Calculated properties

DFT-r2SCAN predicts that a (120)-oriented surface of HfW$_2$B$_3$ [Pnma] has a surface energy of 2.87 J/m2.